Calculated properties

The recoil ejection of GeH2 from the surface of H-passivated Si₀.₅Ge₀.₅(100)-2×1 (one H on every dimer atom) after an uptake of 0.8 HF/nm² (kick along the outward normal to the group GeH2 as a whole, which has 1 Ge-Si and 1 Ge-Ge bonds to the surface and whose Ge lies 1.38 Å below the highest atom, 1.22 nm² cell at 0 K, one trajectory after a recoil of 5.391 eV) was studied in r²SCAN molecular dynamics, where its spin magnetic moment within the atom-centered spheres of the GeH₂ at 14.8 fs into the trajectory equals 0.00 μ_B, its spin magnetic moment within the atom-centered spheres of the GeH₂ at 29.8 fs into the trajectory equals 0.00 μ_B, its spin magnetic moment within the atom-centered spheres of the GeH₂ at 50.8 fs into the trajectory equals 0.00 μ_B, its spin magnetic moment within the atom-centered spheres of the GeH₂ at 85.3 fs into the trajectory equals 0.00 μ_B, its spin magnetic moment within the atom-centered spheres of the GeH₂ at 154.3 fs into the trajectory equals 0.00 μ_B and its spin magnetic moment within the atom-centered spheres of the GeH₂ at 289.3 fs into the trajectory equals 0.00 μ_B.